Computed values

## La2CoNiS6 (R-3)
MACE-MPA-0 (machine-learned potential) results
formation energy per atom: -1.15 eV/atom